Computed values

crystal  symmetry  functional  calculated G0W0+SOC direct band gap [eV]  calculated difference between the direct and fundamental band gaps (G0W0+SOC) [eV]
BaMgO2  P3_121, no. 152  G0W0 from r2SCAN (with r2SCAN's spin-orbit coupling added)  5.56  0.10
TiGeO4  Cmmm, no. 65  G0W0 from r2SCAN (with r2SCAN's spin-orbit coupling added)  3.19  0.00
Ba3SiO5 (tribarium silicate)  I4/mcm, no. 140  G0W0 from r2SCAN (with r2SCAN's spin-orbit coupling added)  5.69  0.03
AgZn2GaS4  I-42m, no. 121  G0W0 from r2SCAN (with r2SCAN's spin-orbit coupling added)  2.92  0.00
SrCaYBiO6  P-1, no. 2  G0W0 from r2SCAN (with r2SCAN's spin-orbit coupling added)  4.57  0.15
K3VSe4  I-42m  G0W0 from r2SCAN (with r2SCAN's spin-orbit coupling added)  3.20  0.06
AuSiP  R3m, no. 160  G0W0 from r2SCAN (with r2SCAN's spin-orbit coupling added)  1.55  0.15
PbHf2O5  Cmmm, no. 65  G0W0 from r2SCAN (with r2SCAN's spin-orbit coupling added)  2.80  0.10
CaTi2O5  Pmmn, no. 59  G0W0 from r2SCAN  5.56  0.01
AgMg2InS4  Cm  G0W0 from r2SCAN (with r2SCAN's spin-orbit coupling added)  2.02  0.01
Cd2ZnTe2Se  Cmc2_1, no. 36  G0W0 from r2SCAN (with r2SCAN's spin-orbit coupling added)  1.80  0.00
α-sodium metavanadate  C2/c, no. 15  G0W0 from r2SCAN  5.90  0.02